DFT results

r2SCAN meta-GGA gives Sc4SSe5 (C2/m) a V/N of 24 Å3/atom.